First-principles data

crystal  symmetry  method  result
As2S6U  P4_2/m  r²SCAN+rVV10  n(U 6d) per atom summed over filled states 2.8; n(U 5f) per atom summed over filled states 2.8; barycentre of the filled part of the U 5f band referenced to the valence band edge E_v -1.29 eV; n(As 4s) per atom summed over filled states 1.7; barycentre of the filled part of the As 4s band referenced to the valence band edge E_v -10.42 eV; n(As 4p) per atom summed over filled states 2.7
K2Hg2TeO6  C2/m  HSE06  calculated smallest direct band-gap energy E_g,dir 1.98 eV; calculated band gap including spin-orbit coupling 1.95 eV; calculated SOC-corrected minimum direct gap 1.95 eV
AuGeSr  P-6m2  r2SCAN  real dielectric function ε_1(633 nm) -6.2; imaginary dielectric function ε_2(633 nm) 11
La8RhIr3Au4  R-3m  r2SCAN  density of states at the Fermi energy 0.43 per eV per atom
Ag2Zn  P-3m1  r2SCAN  real dielectric function ε_1(633 nm) -18; imaginary dielectric function ε_2(633 nm) 5.9
Au8GaZn2  C2/m  r2SCAN  average partial charge on gold by Bader partitioning -0.27 e; average partial charge on zinc by Bader partitioning 0.68 e; average partial charge on gallium by Bader partitioning 0.78 e
Ga3MgY  Cmcm  r2SCAN  CIE L* 74; a* (CIELAB colour) 6; CIELAB b* -1; C* 6
NiSi2  Fm-3m  r2SCAN  interband part of Im ε(ω) at a photon energy of 0.5 eV 41; interband part of Im ε(ω) at a photon energy of 0.75 eV 28; interband part of Im ε(ω) at a photon energy of 1 eV 14; interband part of Im ε(ω) at a photon energy of 1.25 eV 10; interband part of Im ε(ω) at a photon energy of 1.5 eV 8.4; interband part of Im ε(ω) at a photon energy of 2 eV 12
MgO12W4  P1  r²SCAN+U  pressure derivative of the band gap -49.5 meV/GPa; calculated bandgap volume deformation potential α_V 5.22 eV; calculated hydrostatic deformation potential of the lowest direct gap (dE/d ln V) 5.35 eV; relative change in magnetic moment per unit volumetric strain, (dM/M)/(dV/V) 0.15; modulus of hydrostatic compression 106 GPa
BaNiF5  Immm  r²SCAN+U  energy offset ΔE to the next same-spin valence band 0.07 eV
BiBrCaO2  P2_1/m  r2SCAN  ⟨V_Bader⟩(Ca) 12.9 Å^3; ⟨V_Bader⟩(Bi) 23.0 Å^3; ⟨V_Bader⟩(O) 15.3 Å^3; ⟨V_Bader⟩(Br) 38.8 Å^3
W3Rh5  Amm2  r2SCAN  heat of formation -0.19 eV/atom
Bi2Ti9Zn  P4/mmm  r2SCAN  ρλ figure of merit along the worst transport axis 46.2 ×10⁻¹⁶ Ω m²
C7H13IO5  C2  r²SCAN+rVV10  V_zz(I) 105 ×10²¹ V/m²; I-site field-gradient asymmetry parameter 0.13; magnitude of the I quadrupole coupling constant 1746 MHz; I NQR frequency ν_NQR (highest line) 522 MHz
CoCs2I5  I4mm  r²SCAN+U+rVV10  ΔE_hull 97 meV/atom; mass density 4.44 g/cc; energy of formation including the spin-orbit interaction -0.940 eV/atom
potassium tetrahydridozincate (K2ZnH4)  Pnma  HSE06  calculated smallest direct band-gap energy E_g,dir 5.31 eV; calculated band gap including spin-orbit coupling 5.26 eV
Ag3MgZn2  Cmmm  r2SCAN  mean imaginary part of the interband dielectric function from 800 to 2500 nm 30
CuMgO8Se2  P2_1/c  r²SCAN+U  heat of formation -1.24 eV/atom
CaIr2La4  Ima2  r2SCAN  heat of formation -0.48 eV/atom
Ag2F9K3Ni  P-3m1  r2SCAN  Curie point T_c 387 K; magnetic transition temperature from mean-field theory (MFT) 616 K; θ_CW -346 K; energy width of the spin-wave spectrum 808 meV
NaS6Sr3Ta  R-3c  r2SCAN  heat of formation -1.92 eV/atom
In3Mg3Pd  P6_3/mmc  r2SCAN  d_NN(Mg–Pd) 2.80 Å; d_NN(Pd–In) 2.83 Å
IrMoTiZr  F-43m  r2SCAN  d_NN(Ti–Ir) 2.78 Å; d_NN(Ti–Mo) 2.78 Å; d_NN(Zr–Mo) 2.78 Å
CoNbO6Rh  P4_2nm  r²SCAN+U  μ_0M_s 0.13 T; P(E_F) -100 %
Cs3Y3NpSe8  R-3m  r²SCAN+rVV10  ⟨V_Bader⟩(Cs) 37.8 Å^3; ⟨V_Bader⟩(Y) 15.3 Å^3; ⟨V_Bader⟩(Np) 20.3 Å^3; ⟨V_Bader⟩(Se) 38.5 Å^3
AlIr2Mg2  Immm  r2SCAN  calculated band gap including spin-orbit coupling 0.00 eV
SrNi2BiSb  P21/m  r2SCAN  interband part of Im ε(ω) at a photon energy of 3 eV 11; interband part of Im ε(ω) at a photon energy of 5 eV 6.1
I12NiTb7  R-3  r²SCAN+rVV10 shifted to the HSE06 gap  refractive index n (λ → ∞) 3.26; clamped-ion dielectric permittivity ε(∞) 10.6; n at 589 nm 2.25; optical birefringence (λ → ∞) 0.638; optical birefringence at 589 nm 0.231; photon energy hν at the 1 per micron onset of direct absorption 0.52 eV
C22H22N6O4  P-1  r²SCAN+rVV10  d_NN(H–O) 1.04 Å; d_NN(C–H) 1.08 Å; d_NN(C–O) 1.22 Å; d_NN(C–N) 1.33 Å; d_NN(C–C) 1.37 Å
V3MnGa  C2/m  r2SCAN  density of states at the Fermi energy 0.39 per eV per atom
Co3Ni2O16Te3  Cm  r²SCAN+U  single-crystal elastic constant C46 1.4 GPa
elpasolite CrF6H8N2Na  -  r²SCAN+U  K/G 2.40; longitudinal wave velocity 5.32 km s⁻¹; transverse sound velocity 2.76 km s⁻¹; v_m 3.08 km s⁻¹; Debye temp. 451 K; minimum lattice thermal conductivity κ_min 1.5 W/m-K